Computed values

According to PBEsol, AlAs (F-43m, No. 216) (under (110)[001] shear, all other stress components relaxed) (remark: the same calculation in r2SCAN missed its lab check; the crystal gives way abruptly) has an ideal shear strength (first maximum of the true stress) of 13.1 GPa.
At the PBEsol level, TiSi2 (P6222, No. 180) (C40 phase, pure shear stress on the (0001) plane in the [01-10] direction) (remark: the same calculation in r2SCAN missed its lab check) shows an ideal shear strength (first maximum of the true stress) of 14.7 GPa.
At the PBEsol level, TiO2 (I41/amd, No. 141) (anatase structure, shear on the (001) plane along [010], all other stress components relaxed) (remark: the same calculation in r2SCAN missed its lab check; in r2SCAN an instability sets in before the peak) shows an ideal shear strength (first maximum of the true stress) of 6.68 GPa.
According to RPBE, a periodically ordered alloy containing 1 Ge_Ga per 8 Ga lattice sites in GaAs (F-43m, No. 216) (charge-neutral Ga7GeAs8 cell with F-43m symmetry, sheared on the (111) plane in the [11-2] direction, remaining stresses relaxed to zero) (remark: not checked against measurements; another distortion may set in much earlier; earlier instabilities weren't tested) has an ideal shear strength (first maximum of the true stress) of 4.55 GPa, an engineering shear strain at peak shear stress of 38.5 % and an ideal shear strength change (τ_alloy − τ_host)/τ_host of -14.2 %.
At the RPBE level, AlSb (F-43m, No. 216) (under (111)[-1-12] shear, all other stress components relaxed) (remark: the same calculation in r2SCAN missed its lab check) shows an ideal shear strength (first maximum of the true stress) of 6.47 GPa.
According to r²SCAN, WC (P-6m2) (WC-type structure, in shear on (11-22) along [11-2-3], other stresses relaxed) (remark: this method missed its lab check) has an ideal shear strength (first maximum of the true stress) of 58.8 GPa and a ratio of ideal shear strength to shear modulus of 0.177.
According to PBEsol, AlP (F-43m, No. 216) (under (111)[-1-12] shear, all other stress components relaxed) (remark: the same calculation in r2SCAN missed its lab check; in r2SCAN an instability sets in before the peak) has an ideal shear strength (first maximum of the true stress) of 12.2 GPa.
According to r²SCAN, Si3N4 (P31c) (α-Si3N4-type structure, in shear on (0001) along [-12-10], other stresses relaxed) (remark: this method missed its lab check; the indices depend on the axes' setting, which may be turned 180° about c from the usual one; the crystal gives way abruptly) has an ideal shear strength (first maximum of the true stress) of 36.4 GPa.